DFT results

Calculations on interstitial H in SmInO3 (Pnma) with derived from HSE06, and from the study of a defect (r2SCAN, against HSE06's band edges) (remark: 4f levels left out) yield a formation energy of H⁺ at hydrogen's donor level of 2.25 eV.
With r²SCAN, we obtain for the (001) surface of Ba2RhPdB2N2 (P-4m2) a work function of 1.23 eV.